Simulation summary

Crystal  Symmetry  Case  Theory  Result
cubic Ir2ZnZr  #225  Ru at the Ir position, 1 in 16  DFT-PBEsol  DOS within ~0.4 eV of EF 0.193 states/eV per atom
orthorhombic AuCu14Zn  #38  neutral Cu-site vacancy (site 1 of 7), 48-atom cell  DFT (r2SCAN)  DOS within ~0.4 eV of EF 0.290 states/eV per atom
trigonal Al3IrNi2Y3  #157  neutral Al self-interstitial, 27-atom cell  OFR2  DOS within ~0.4 eV of EF 0.618 states/eV per atom
rhombohedral Ag2Al3Cu2  #160  Pd at the Cu position (next to 6 Al and 6 Cu), 1 in 8  DFT (r2SCAN)  DOS within ~0.4 eV of EF 0.271 states/eV per atom
tetragonal Ba2CuO6Te  #139  neutral O self-interstitial, 30-atom cell  hybrid DFT (HSE06)  DOS within ~0.4 eV of EF 0.000 states/eV per atom; net spin magnetization integrated over the cell 3 μ_B; maximum local spin moment 0.803 μ_B
Pt2Cu2Al  R-3m  neutral Cu vacancy, 35-atom cell  MS-B86bl  DOS within ~0.4 eV of EF 0.600 states/eV per atom
monoclinic Hf2MoS8Sn  #12  neutral Sn antisite on the Hf site, 24-atom cell  DFT-PBEsol  DOS within ~0.4 eV of EF 0.378 states/eV per atom
stannite Cu2MnSe4Sn  #121  -  DFT (r2SCAN)  DOS within ~0.4 eV of EF 0.104 states/eV per atom; spin polarisation near the Fermi level 35.48 %; maximum local spin moment 4.399 μ_B
monoclinic Ag2CaCu9  #12  -  DFT-PBEsol  DOS within ~0.4 eV of EF 0.328 states/eV per atom
Ti2Sn3SSe9  P1  neutral Se vacancy (site 7 of 9), 30-atom cell  rVV10  DOS within ~0.4 eV of EF 0.290 states/eV per atom
hexagonal Rh3Y7  #186  Lu at the Y position (site 1 of 3), 1 in 28  MS-PBEl  DOS within ~0.4 eV of EF 1.047 states/eV per atom
Cu3Sn  P63/mmc  Ir substituting for Sn, 1 in 6  MS-B86bl  DOS within ~0.4 eV of EF 0.351 states/eV per atom
hexagonal C3N4Nb7  #187  P at the N position (site 2 of 2), 8.33% P  r²SCAN+rVV10  DOS within ~0.4 eV of EF 0.460 states/eV per atom
orthorhombic Au2CaZn5  #71  neutral N interstitial defect, 24-atom cell  DFT-PBEsol  DOS within ~0.4 eV of EF 0.349 states/eV per atom
1T-PtSe2  -  Na at the Pt position, 1 in 18  hybrid DFT (HSE06)  DOS within ~0.4 eV of EF 0.150 states/eV per atom
corundum-type V2O3  R-3c  H substituting for O, 8.33% H  TM  DOS within ~0.4 eV of EF 0.563 states/eV per atom; spin polarisation near the Fermi level 68.49 %; net spin magnetization integrated over the cell 17 μ_B; maximum local spin moment 2.033 μ_B
tetragonal In12La3Mg  #123  Hf at the La position (site 1 of 2), 1 in 6  hybrid DFT (HSE06)  DOS within ~0.4 eV of EF 0.392 states/eV per atom
trigonal CaCu2Ge2Y  #164  -  r²SCAN+SOC  DOS within ~0.4 eV of EF 0.468 states/eV per atom
tetragonal Al4Ca2IrPt3  #115  neutral Ne interstitial defect, 30-atom cell  OFR2  DOS within ~0.4 eV of EF 0.398 states/eV per atom
CsCl-type RuSi  Pm-3m  -  hybrid DFT (HSE06)  DOS within ~0.4 eV of EF 0.103 states/eV per atom
Sr4BiP2  I-42d  Si substituting for Bi, 1 in 4  r²SCAN+rVV10  DOS within ~0.4 eV of EF 0.710 states/eV per atom
Lu5Tl3  P63/mcm  neutral Tl vacancy, 32-atom cell  r²SCAN+SOC  DOS within ~0.4 eV of EF 0.781 states/eV per atom
triclinic C4Hf3Mo  #2  N at the C position (next to 5 Hf and 1 Mo), 1 in 16  DFT-PBEsol  DOS within ~0.4 eV of EF 0.320 states/eV per atom
tetragonal Ca6MoO8  #139  Cu at the Ca position, 1 in 12  PBEsol+U  DOS within ~0.4 eV of EF 0.214 states/eV per atom; spin polarisation near the Fermi level 99.94 %; net spin magnetization integrated over the cell 3 μ_B; maximum local spin moment 1.674 μ_B